Calculated properties

formula & symmetry & system & theory & remark & result \\
\hline
amorphous In-Ga-Zn-O (In:Ga:Zn = 1:4:1) & - & O atom (neighbours Ga at 1.91 Å (which has 4 O), In at 2.15 Å (6 O), In at 2.18 Å (6 O), In at 2.41 Å (6 O)), quenched structure 4, no defects, broadening of 1 eV, energy axis shifted so the ZnO peak matches experiment & r²SCAN with half a core hole & not checked against measurements; a learned potential made the glass & peak cross-section of the O K-edge absorption (1st of 2 peaks) 1.39 Mb; peak cross-section of the O K-edge absorption (2nd of 2 peaks) 1.28 Mb \\
amorphous In-Ga-Zn-O (In:Ga:Zn = 4:1:1) & - & O atom (bonded to 2 In and 1 Ga; 3.97 Å from the defect) at an O vacancy (charge +2; the missing O was bonded to 4 In; nearest metals In at 2.2 Å, In at 2.5 Å, In at 2.5 Å, In at 2.6 Å and In at 3.1 Å) & DFT (r2SCAN) & such values missed their lab check; a learned potential made the glass & quadrupole coupling C_Q of ¹⁷O 5.45 MHz; field-gradient asymmetry η 0.15 \\
HfO2 & Pca21 & In on Hf's site, charge 0, spin 1/2, about C1 symmetry, nucleus: Hf with 7 O at 2.05 to 2.20 Å, 2.14 Å from the atom with the most spin & DD-PBE0 on HSE06 geometries & a lower, rearranged state exists; the electron may be partly the host's own & net spin on the atom (in its Voronoi cell) -0.006 electrons \\
otherwise clean, 2×1-reconstructed (001) face of silicon with rebonded steps of type SB & - & reaction GeH3* → GeH2* + H* (decomposition of an adsorbed fragment; the group's H moves to a surface Si atom that is two bonds from its site, and its Ge atom bonds to a surface Si atom that is bonded to its site) at two neighbouring rebonded atoms at a step's foot (Si-GeH3 and Si-H), 4.73 nm² surface cell & RPBE//r²SCAN+rVV10 & not checked against measurements; a bare dimer is flat rather than buckled in some state; a structure isn't fully relaxed; its electronic state is in doubt; the steps were kept buckled, though a level form with spins is lower in some methods & reaction energy (to the product, at the best site found) 0.06 eV \\
BP (F-43m) with O on 1.56% of the P sites (6.7×10²⁰ cm⁻³) & - & periodic array of neutral dopants, at the undoped r2SCAN lattice, site symmetry 3m, no spin-orbit coupling & LAK on r²SCAN geometries & not checked against measurements & theoretical mean energy of the majority-spin impurity band in the gap (above the valence band edge) 0.70 eV; theoretical bottom of the majority-spin impurity band in the gap (above the valence band edge) 0.55 eV; theoretical top of the majority-spin impurity band in the gap (above the valence band edge) 0.75 eV; filling of the majority-spin impurity band in the gap 100 %; share on O of the majority-spin impurity band in the gap 6 %; share on O's neighbors of the majority-spin impurity band in the gap 43 % \\
beta-Ga$_{2}$O$_{3}$ (010) (clean surface) & - & C atom (in CH3; bonded to 3 H, and to Ga of the surface) of reacted GaMe3 (split into C2H6Ga (on O) and CH3 (on Ga)), coverage 0.73 × 10¹⁴ cm⁻² & PBEsol ΔSCF on r²SCAN+rVV10 geometries & not checked against measurements; the surface is metastable, as it has a lower form; other products may be lower & core-level C 1s binding-energy shift (relative to C bonded to 3 H and Ga in gaseous GaMe3) -0.43 eV \\
rock-salt magnesium monoxide & - & hafnium on the magnesium site, 1 × 10²⁰ cm⁻³ defects in the +1 charge state, 1 unpaired electron each, excluding scattering by free carriers & PBEsol (partly with r²SCAN force constants) + T-matrix and Boltzmann transport & the same calculation in r2SCAN missed its lab check on dopants that give free carriers; the defect's scattering is probably a little low; leaves out scattering by the defect's spin or reorientation; the force constants are rough; sensitive to a small gap between the defect's levels & lattice thermal conductivity at 200 K 40.0 W/(m K); lattice thermal conductivity at 400 K 25.6 W/(m K); lattice thermal conductivity at 600 K 17.9 W/(m K) \\
gas-phase dissociative electron attachment e⁻ + MgCp(iPr) → Mg(iPr)⁻ + Cp & - & - & B2GP-PLYP-D3(BJ)//ωB97X-D3(BJ) & not checked against measurements & thermochemical threshold energy at 0 K 2.76 eV \\
amorphous In-Ga-Zn-O (In:Ga:Zn = 3:1:1) & - & O atom (bonded to 1 In, 1 Ga and 1 Zn; 1.75 Å from the defect) at interstitial H (charge -1; as a hydroxyl; nearest metals Zn at 2.5 Å, Ga at 2.7 Å, In at 2.7 Å, Zn at 2.7 Å and In at 2.9 Å) & LAK on r²SCAN geometries & such values missed their lab check; a learned potential made the glass; it may ionize in a larger cell; metals trap two of the electrons, and in HSE06 such forms are almost never as stable as charge +1 & quadrupole coupling C_Q of ¹⁷O 3.45 MHz \\
scission of the Si-N bond of SiF$_{3}$-NHSiF$_{3}$ (a Si3N4 model cluster) by OH⁻ in aqueous solution & - & 3 additional explicit water molecules, 1 M etchant, associative mechanism & ωB97M-V/SMD//B3LYP-D4 & this method missed its lab check; ωB97M-V's Si-N barriers are far below those from measured etch rates & Gibbs energy barrier at 25 °C (largest rise from the reactants or any minimum reached first) 84.7 kJ/mol; log10 of the Eyring rate per bond in s⁻¹ (25 °C, 1 mol/L of etchant) -2.0 \\
Pca2₁ Hf$_{0.5}$Zr$_{0.5}$O$_{2}$:C (1.56% anion-site substitution, 1.56% of O sites vacant for charge compensation) & - & at zero stress, single quasirandom Hf$_{16}$Zr$_{16}$CO$_{62}$ supercell without domain walls, tensor axes: 1 long axis, 3 along P (P = 0 in fluorite) & DFT (PBEsol) & not checked against measurements & elastic constant C44 78 GPa; elastic constant C55 77 GPa; elastic constant C66 110 GPa \\
La_Si near the Si$_{4}$O$_{5}$N$_{2}$/Si(001) interface & - & 1.5 Å deep in the a-Si$_{4}$O$_{5}$N$_{2}$ layer measured from interface 2, bonded to 1 N and 3 O & DFT (r2SCAN) & one site in one model; shallow levels aren't counted & stable charge with the Fermi level at the VBM of Si 0.00 e; stable charge with the Fermi level at the CBM of Si -1 e \\
a-InZnO (In:Zn = 5:1) & - & Zn atom (bonded to 4 O; to 5 O without the defect; 3.07 Å from the defect) at interstitial H (charge -1; as H on metal; nearest metals In at 1.8 Å, In at 1.9 Å, In at 2.1 Å, Zn at 3.1 Å and In at 3.4 Å) & HSE06 on r²SCAN geometries & such values missed their lab check; a learned potential made the glass; the structure isn't a minimum in HSE06; usually not the lowest form at this charge & quadrupole coupling C_Q of ⁶⁷Zn 43.2 MHz \\
splitting of surface-bound SiH$_{3}$Cl into surface-bound SiH$_{2}$Cl and H on the Ni/Si-terminated (111) face of NiSi already carrying 7.8 adsorbed nickel atoms per square nanometer & - & surface cell area 1.16 nm² & rev-vdW-DF2 & this method missed its lab check on clean surfaces' barriers; the saddle is mainly another motion than the bond's breaking & energy of the transition state relative to the gas-phase reactant -1.50 eV \\
the reaction Ir(MeCp)(chd)(g) + 12 H2O(g) → Ir(s) + C6H6(g) + 6 CO2(g) + 33/2 H2(g) & - & chd: 1,3-cyclohexadiene & rev-vdW-DF2 & this method missed its lab check, putting depositions too far uphill & electronic reaction energy 4.69 eV; reaction free energy with each gas at 1 bar (200 °C) -3.74 eV; reaction free energy with each gas at 1 bar (300 °C) -4.89 eV; reaction free energy with each gas at 1 bar (400 °C) -6.08 eV \\
a-InGaO (In:Ga = 1:2) & - & Ga atom (bonded to 5 O; 2.70 Å from the defect) at interstitial H (charge -1; as a hydroxyl; nearest metals Ga at 2.4 Å, Ga at 2.4 Å, Ga at 2.5 Å, Ga at 2.7 Å and In at 2.9 Å) & LAK on r²SCAN geometries & such values missed their lab check; a learned potential made the glass; metals trap two of the electrons, and in HSE06 such forms are almost never as stable as charge +1; includes a lasting rearrangement of the glass & quadrupole coupling C_Q of ⁷¹Ga -13.5 MHz \\